Crystal	Space group	Case	Functional	Remark	Result
zirconium gold germanide (Zr2AuGe2)	P4/mbm	(1 0 0)-oriented surface, 10.2 Å film	rev-vdW-DF2	-	density of states within about 0.2 eV of the Fermi level 0.706 states/eV per atom
tungsten cobalt germanide (WCoGe)	P-62m	(10-10)-oriented surface, 20.7 Å film	DFT-r2SCAN	-	mean distance to the nearest neighbour 2.404 Å; distance between the film's outermost nuclei 19.93 Å; shortest distance between two atoms 2.279 Å
CoAgCu3	I4mm	Pt substituting for Cu (next to 4 Ag, 4 Co and 4 Cu), 1 in 15	DFT-r2SCAN	-	density of states within about 0.4 eV of the Fermi level 0.527 states/eV per atom; spin polarisation near the Fermi level -49.07 %; net spin moment of the cell 9.605 μB; largest spin moment on one atom 1.939 μB
Hg5ZnS3Se3	P3m1	-	DFT-r2SCAN	-	calculated gap between filled and empty levels 0.000 eV
Cu2ZnGeSTe3	Cm	Hg_{Zn}, 1 in 4	DFT-PBEsol	-	density of states within about 0.4 eV of the Fermi level 0.151 states/eV per atom
Co6ZrSi4	P-6m2	neutral H interstitial, 33-atom cell, from the pure elements	PET-OMat-S (machine-learned potential)	-	formation energy 0.45 eV
ilmenite-type ZnSiO3	R-3	In substituting for Zn, 1 in 8	WC	-	calculated widest gap near the Fermi level 3.157 eV; calculated gap between filled and empty levels 0.000 eV
Ti4NbCo5	P4/mmm	(101) surface, 11.4 Å film	DFT-PBEsol	-	surface energy 2.67 J/m²
La3IrNi2Sn3	P31m	neutral Sn vacancy, 27-atom cell, from the pure elements	r2SCAN+SOC	doubtful: it includes the strain energy of another functional's geometry	formation energy 2.68 eV
Ag3AsO4	P-43n	-	optB88-vdW	doubtful: the average over energy may be far from the value at the Fermi level itself, and can even change the other way	density of states within about 0.4 eV of the Fermi level 0.297 states/eV per atom
zirconium nitride (Zr3N)	R-3c	neutral B_{i}, 32-atom cell, N-rich	PET-OMat-S (machine-learned potential)	-	formation energy -0.41 eV
francium potassium iodide (Fr2KI3)	P-3m1	-	DFT-HSE06	-	calculated band gap 4.43 eV